Simulation summary

monoclinic zirconia, H interstitial next to a Ta atom occupying a Zr lattice site, charge +1, spin 1/2, about C1 symmetry, nucleus: Zr with 7 O at 2.05 to 2.25 Å, 3.4 Å from the atom with the most spin by r2SCAN on HSE06 geometries (remark: not checked against measurements; this charge is never the stable one) → quadrupole interaction constant eQV_zz/h for zirconium-91 -25.5 MHz